V₂LiO₄ [Fd-3m] by WC → electronic density of states near the Fermi level (within about 0.4 eV) 0.625 states/eV per atom, spin polarization near the Fermi level 61.15 %, largest atomic spin magnetic moment 1.030 μB
Al4ZrC4 [P-3m1], +2% uniaxial strain along [1-100] by DFT (PBE) → electronic density of states near the Fermi level (within about 0.4 eV) 0.120 states/eV per atom, total energy per atom referenced to zero strain 4.209 meV/atom, stress along the uniaxial loading direction (positive for tension) 5.742 GPa
Cu₃CdMg₂O₆ [R32] by DFT (PBEsol) → electronic density of states near the Fermi level (within about 0.4 eV) 0.448 states/eV per atom
Fe3C [Pnma], -1.6% biaxial strain in the (001) plane by DFT (PBEsol) → electronic density of states near the Fermi level (within about 0.4 eV) 1.008 states/eV per atom, spin polarization near the Fermi level -3.45 %, largest atomic spin magnetic moment 1.747 μB, mean in-plane stress (negative in compression) -5.981 GPa
tetragonal VCeO₄ [I4₁/amd], biaxially strained by +1.6% in the (100) plane by DFT (PBE) (remark: doubtful) → electronic density of states near the Fermi level (within about 0.4 eV) 0.765 states/eV per atom, spin polarization near the Fermi level 86.64 %
NbTaP₂ [Cm] by DFT (PBE) → electronic density of states near the Fermi level (within about 0.4 eV) 0.234 states/eV per atom
CrMoW₂N₄ [P3m1] by DFT (PBEsol) → electronic density of states near the Fermi level (within about 0.4 eV) 0.515 states/eV per atom
Mo₃Ta₂HfC₆ [Pm] by DFT (PBE) → electronic density of states near the Fermi level (within about 0.4 eV) 0.405 states/eV per atom
Os₄Al₁₃ [C2/m], +1.2% shear deformation between [001] and [010] by DFT (PBEsol) → electronic density of states near the Fermi level (within about 0.4 eV) 0.249 states/eV per atom, total energy per atom referenced to zero strain 0.640 meV/atom, shear stress 1.126 GPa
NbTaCN [R-3m], R-3m ordered phase, 12% dissimilar pairs by DFT-LDA → electronic density of states near the Fermi level (within about 0.4 eV) 0.307 states/eV per atom
LiBiO3 [R3] by DFT (PBEsol) (remark: doubtful) → electronic density of states near the Fermi level (within about 0.4 eV) 0.240 states/eV per atom
Bi₇AsTe₄ [P3m1] by WC → electronic density of states near the Fermi level (within about 0.4 eV) 0.464 states/eV per atom
Mo₂WNbS₈ [Imm2], biaxially strained by +1% in the (010) plane by optB86b-vdW → electronic density of states near the Fermi level (within about 0.4 eV) 0.223 states/eV per atom
TaTiC [Imma], biaxially strained by +2.25% in the (001) plane by rSCAN (remark: doubtful: the average over energy may be far from the value at the Fermi level itself, and can even change the other way) → electronic density of states near the Fermi level (within about 0.4 eV) 0.567 states/eV per atom
MoSnS₄ [P2₁/m], biaxially strained by -1% in the (001) plane by vdW-DF-C09 → electronic density of states near the Fermi level (within about 0.4 eV) 0.248 states/eV per atom
TaTi2C2Si [P-6m2] by AM05 → electronic density of states near the Fermi level (within about 0.4 eV) 0.360 states/eV per atom
Sb4P3I3 [Pm] by WC (remark: doubtful) → electronic density of states near the Fermi level (within about 0.4 eV) 0.270 states/eV per atom
NiCoFe₂B₂ [Pma2], under biaxial strain of +1.5% in the (001) plane, other dimensions fixed by DFT (PBEsol) → electronic density of states near the Fermi level (within about 0.4 eV) 0.889 states/eV per atom, spin polarization near the Fermi level -33.11 %, largest atomic spin magnetic moment 1.871 μB, mean in-plane stress (negative in compression) 7.647 GPa
Ni₂ZnO₄ [Imma], [100] axis strained uniaxially by -2.25% by DFT (PBE) → electronic density of states near the Fermi level (within about 0.4 eV) 0.531 states/eV per atom, spin polarization near the Fermi level 8.38 %, largest atomic spin magnetic moment 0.995 μB, total energy per atom referenced to zero strain 1.984 meV/atom, stress along the uniaxial loading direction (positive for tension) -3.263 GPa
FeCo3S8 [R-3], -2% biaxial strain in the (0001) plane by DFT (PBE) → electronic density of states near the Fermi level (within about 0.4 eV) 0.476 states/eV per atom, spin polarization near the Fermi level 48.59 %, largest atomic spin magnetic moment 0.785 μB, mean in-plane stress (negative in compression) -5.218 GPa
V2S3Se [P-6m2], +1.5% biaxial strain in the (0001) plane by r2SCAN+rVV10 → electronic density of states near the Fermi level (within about 0.4 eV) 0.276 states/eV per atom, spin polarization near the Fermi level -21.06 %, largest atomic spin magnetic moment 1.039 μB
TiCo4Al8 [I4/mmm] by DFT (PBE) → electronic density of states near the Fermi level (within about 0.4 eV) 0.722 states/eV per atom
Co₉WTa₂ [R3m], [11-20] axis strained uniaxially by +1.5% by r2SCAN+rVV10 → electronic density of states near the Fermi level (within about 0.4 eV) 0.832 states/eV per atom, total energy per atom referenced to zero strain 3.042 meV/atom, stress along the uniaxial loading direction (positive for tension) 5.698 GPa
Hf₃WSe₂Te₆ [P3m1] by r2SCAN+rVV10 → electronic density of states near the Fermi level (within about 0.4 eV) 0.280 states/eV per atom
Ni4SiGe3 [Pmn21], +3% uniaxial strain along [001], other dimensions held by DFT (PBEsol) → electronic density of states near the Fermi level (within about 0.4 eV) 0.317 states/eV per atom
Ni₈GeSi₃ [Imm2], at 2 gigapascals by rev-vdW-DF2 → electronic density of states near the Fermi level (within about 0.4 eV) 0.501 states/eV per atom
InV₄C₃ [P6₃/mmc], biaxially strained by +3% in the (0001) plane by PW91 → electronic density of states near the Fermi level (within about 0.4 eV) 0.623 states/eV per atom
W₃HfC₂ [P6₃/mmc], biaxially strained by +2% in the (0001) plane by LAK → electronic density of states near the Fermi level (within about 0.4 eV) 0.693 states/eV per atom
GaB₅N₃P₃ [P3m1], at 3 gigapascals by r2SCAN+rVV10 → electronic density of states near the Fermi level (within about 0.4 eV) 0.093 states/eV per atom
Si₅C₇ [Amm2], at 1 gigapascals by DFT-LDA → electronic density of states near the Fermi level (within about 0.4 eV) 0.230 states/eV per atom
Ir₂Co₃Si₁₀ [R-3m], biaxially strained by -0.8% in the (010) plane by r2SCAN meta-GGA → electronic density of states near the Fermi level (within about 0.4 eV) 0.302 states/eV per atom, total energy per atom referenced to zero strain 1.743 meV/atom, mean in-plane stress (negative in compression) -2.508 GPa
Ni₉Fe₂Mn [P4/mmm] by r2SCAN meta-GGA → electronic density of states near the Fermi level (within about 0.4 eV) 0.531 states/eV per atom, spin polarization near the Fermi level -44.62 %, largest atomic spin magnetic moment 3.607 μB